Computed values

Ir3 Ni2 Pd1 Sc6 in No. 65 | r2SCAN | mean Ni–neighbor distance (14 nearest neighbors) 2.953 Å